Simulation summary

With HSE06 hybrid DFT, we obtain for Cs5CuSb2 [R-3m, rhombohedral] a calculated band-gap energy of 1.39 eV.
Calculations on K3Cl2I(11-20) surface [P-3m1, trigonal] (9.2 Å film) with r²SCAN+D3(BJ) yield a calculated band-gap energy of 4.36 eV.
With PBEsol+SOC, we obtain for GdNi4As2(100) surface [P42/mnm, tetragonal] (7.2 Å film) a calculated band-gap energy of 0.00 eV.
Calculations on Zr3NbC2N2(11-20) surface [P-6m2, hexagonal] (7.9 Å film) with PBEsol+DMFT yield a calculated band-gap energy of 0.00 eV.